Computed values

## monoclinic HfO2 (P2_1/c, No. 14), Hg dopant on a Hf site, spin-polarized, total moment 1 μB at charge state -3 and 0 μB at charge state -4, not the lowest-energy structure but a metastable one at charge state -3
HSE06 results
remark: one charge is never the lowest (negative U); it has rearranged away from the named sites; such barriers missed their lab check, and real ones can be far lower
classical capture barrier from the configuration-coordinate curves (electron capture at charge -3): 0.01 eV
Marcus capture barrier (electron capture at charge -3): 0.02 eV

## β-Si3N4, Rh dopant on a Si site, spin-polarized, total moment 1 μB at charge state -2 and 0 μB at charge state -3, not the lowest-energy structure but a metastable one at charge state -2
DD-r2SCAN results
remark: one charge is never the lowest (negative U); the spin is unsure; a lower electronic state was found; the carrier changes its orbital on the way; one vibration describes it poorly; such barriers missed their lab check, and real ones can be far lower
classical capture barrier from the configuration-coordinate curves (electron capture at charge -2): 0.26 eV
Marcus capture barrier (electron capture at charge -2): 0.00 eV
Marcus capture barrier (hole capture at charge -3): 2.07 eV